Simulation summary

arsenopyrite iron arsenic sulfide, Sn-on-As substitution, doped with 8.33% tin
functional: DFT-PBEsol
cell length a: 5.690 angstrom
length of lattice vector b: 5.614 angstrom
cell parameter along the c axis: 5.707 angstrom
average distance from the impurity site to the 4 nearest atoms: 2.490 angstrom
relative change in volume per atom: 1.487 %